Calculated properties

Compound  Case  Functional  Remark  Electron-impact ionization rate constant (Maxwellian EEDF, Te = 2 eV) [m³/s]  Electron-impact ionization rate constant (Maxwellian EEDF, Te = 3 eV) [m³/s]  Electron-impact ionization rate constant (Maxwellian EEDF, Te = 5 eV) [m³/s]  Electron-impact ionization rate constant (Maxwellian EEDF, Te = 10 eV) [m³/s]
gaseous TaCl4(NEtMe)  name: tetrachloro(ethylmethylamido)tantalum  binary-encounter-Bethe (BEB) theory on G0W0 levels//ωB97X-D3(BJ)  not checked against measurements  5.9e-16  5.5e-15  3.8e-14  2.1e-13
gaseous MoF5(SMe)  name: pentafluoro(methanethiolato)molybdenum  binary-encounter-Bethe (BEB) theory on G0W0 levels//ωB97X-D3(BJ)  not checked against measurements  1.5e-16  1.6e-15  1.3e-14  8.5e-14
gaseous B(NH2)(NHtBu)2  name: aminobis(tert-butylamino)borane  binary-encounter-Bethe (BEB) theory on Hartree-Fock orbitals with an ωB97M-V threshold  not checked against measurements  6.8e-16  5.1e-15  3.4e-14  1.9e-13
gaseous SnMe(CF3)  name: methyl(trifluoromethyl)tin  binary-encounter-Bethe (BEB) theory on G0W0 levels//ωB97X-D3(BJ)  not checked against measurements  3.3e-16  2.4e-15  1.5e-14  7.7e-14
gaseous MoCpCl  name: chloro(cyclopentadienyl)molybdenum  binary-encounter-Bethe (BEB) theory on G0W0 levels//ωB97X-D3(BJ)  not checked against measurements  1.6e-15  8.8e-15  4.3e-14  1.8e-13
gaseous InFCl2  name: dichlorofluoroindium  binary-encounter-Bethe (BEB) theory on G0W0 levels//ωB97X-D3(BJ)  not checked against measurements  1.3e-16  1.5e-15  1.2e-14  6.9e-14
gaseous GaH2(SMe)  name: dihydrido(methanethiolato)gallium  binary-encounter-Bethe (BEB) theory on G0W0 levels//ωB97X-D3(BJ)  not checked against measurements  4.1e-16  3e-15  1.8e-14  8.7e-14
gaseous PtCpMe3  name: (cyclopentadienyl)trimethylplatinum  binary-encounter-Bethe (BEB) theory on Hartree-Fock orbitals with an ωB97M-V threshold  not checked against measurements  1.1e-15  6.7e-15  3.7e-14  1.8e-13